{"formula": "BiSn₂Y₆Se₃", "sg": "C2/m, no. 12", "xc": "r²SCAN+rVV10", "average Bader charge of Y [e]": 1.71, "average Bader charge of Sn [e]": -1.96, "average Bader charge of Bi [e]": -1.71, "average Bader charge of Se [e]": -1.54}
{"formula": "InZn₅La₂", "sg": "Cmcm, no. 63", "xc": "r2SCAN", "average Bader charge of La [e]": 1.42, "average Bader charge of Zn [e]": -0.39, "average Bader charge of In [e]": -0.90}
{"formula": "Rb4HgBr6", "sg": "R-3c", "xc": "r²SCAN+rVV10", "average Bader charge of Rb [e]": 0.85, "average Bader charge of Hg [e]": 0.75, "average Bader charge of Br [e]": -0.69}
{"formula": "IrSrP", "sg": "P2₁3, no. 198", "xc": "r2SCAN", "average Bader charge of Sr [e]": 1.40, "average Bader charge of Ir [e]": -0.94, "average Bader charge of P [e]": -0.46}
{"formula": "Al₁₆Ir₇Zr₆", "sg": "Fm3̄m, no. 225", "xc": "r2SCAN", "average Bader charge of Zr [e]": 1.26, "average Bader charge of Ir [e]": -4.89, "average Bader charge of Al [e]": 1.67}
{"formula": "AlMg₁₁Sr", "sg": "C2/m, no. 12", "xc": "r2SCAN", "average Bader charge of Sr [e]": 1.26, "average Bader charge of Al [e]": -4.68}
{"formula": "La3Rh4Ga4", "sg": "I-43m", "xc": "r2SCAN", "average Bader charge of La [e]": 1.44, "average Bader charge of Rh [e]": -0.98, "average Bader charge of Ga [e]": -0.10}
{"formula": "GaZnAu₁₄", "sg": "Cmmm, no. 65", "xc": "r2SCAN", "average Bader charge of Au [e]": -0.11, "average Bader charge of Zn [e]": 0.72, "average Bader charge of Ga [e]": 0.76}
{"formula": "RhCu4Zn", "sg": "C2/m", "xc": "r2SCAN", "average Bader charge of Rh [e]": -0.47, "average Bader charge of Cu [e]": 0.04, "average Bader charge of Zn [e]": 0.32}
{"formula": "Tl₂Te₃O₇", "sg": "P1̄, no. 2", "xc": "r2SCAN", "average Bader charge of Tl [e]": 0.76, "average Bader charge of Te [e]": 2.34, "average Bader charge of O [e]": -1.22}
{"formula": "BiGaAu₄", "sg": "C2/m, no. 12", "xc": "r2SCAN", "average Bader charge of Au [e]": -0.35, "average Bader charge of Ga [e]": 0.74, "average Bader charge of Bi [e]": 0.65}
{"formula": "ZnSnB₂O₆", "sg": "R3̄, no. 148", "xc": "r2SCAN", "average Bader charge of Zn [e]": 1.45, "average Bader charge of Sn [e]": 2.65, "average Bader charge of B [e]": 2.42, "average Bader charge of O [e]": -1.49}
{"formula": "Y₁₁Gd₅O₂₄", "sg": "P1, no. 1", "xc": "r2SCAN", "average Bader charge of Gd [e]": 2.12, "average Bader charge of Y [e]": 2.21, "average Bader charge of O [e]": -1.46}
{"formula": "RbAs₂F₇", "sg": "P1, no. 1", "xc": "r2SCAN", "average Bader charge of Rb [e]": 0.93, "average Bader charge of As [e]": 2.07, "average Bader charge of F [e]": -0.72}
{"formula": "Zn₃CuFe", "sg": "P2₁/m, no. 11", "xc": "r2SCAN", "average Bader charge of Fe [e]": 0.12, "average Bader charge of Cu [e]": -0.23, "average Bader charge of Zn [e]": 0.04}
{"formula": "Sc4NiRh2Pd", "sg": "R-3m", "xc": "r2SCAN", "average Bader charge of Sc [e]": 1.56, "average Bader charge of Ni [e]": -1.21, "average Bader charge of Rh [e]": -1.80, "average Bader charge of Pd [e]": -1.42}
{"formula": "La6Ge2Bi", "sg": "Immm", "xc": "r2SCAN", "average Bader charge of La [e]": 0.82, "average Bader charge of Ge [e]": -1.58, "average Bader charge of Bi [e]": -1.79}
{"formula": "Pd5Zn4In", "sg": "P4/mmm", "xc": "r2SCAN", "average Bader charge of Pd [e]": -0.50, "average Bader charge of Zn [e]": 0.48, "average Bader charge of In [e]": 0.60}
{"formula": "Sc6Ti7Ni16", "sg": "Fm-3m", "xc": "r2SCAN", "average Bader charge of Sc [e]": 1.49, "average Bader charge of Ti [e]": 1.24, "average Bader charge of Ni [e]": -1.08}
{"formula": "Ga₅CuPtBa", "sg": "Imm2, no. 44", "xc": "r2SCAN", "average Bader charge of Ba [e]": 1.24, "average Bader charge of Pt [e]": -1.40, "average Bader charge of Cu [e]": -0.49, "average Bader charge of Ga [e]": 0.13}
{"formula": "Sr2AgZn4In3", "sg": "P-4m2", "xc": "r2SCAN", "average Bader charge of Sr [e]": 1.39, "average Bader charge of Ag [e]": -0.52, "average Bader charge of Zn [e]": -0.27, "average Bader charge of In [e]": -0.39}
{"formula": "Ga₃AuPt₄Ca₂", "sg": "P4̄m2, no. 115", "xc": "r2SCAN", "average Bader charge of Ca [e]": 1.47, "average Bader charge of Pt [e]": -1.02, "average Bader charge of Au [e]": -0.48, "average Bader charge of Ga [e]": 0.55}
{"formula": "PdFeSb₄", "sg": "P2/m, no. 10", "xc": "r2SCAN", "average Bader charge of Fe [e]": 0.01, "average Bader charge of Pd [e]": -0.50, "average Bader charge of Sb [e]": 0.12}
{"formula": "Tl₅Lu₃", "sg": "Cmcm, no. 63", "xc": "r2SCAN", "average Bader charge of Lu [e]": 1.52, "average Bader charge of Tl [e]": -0.91}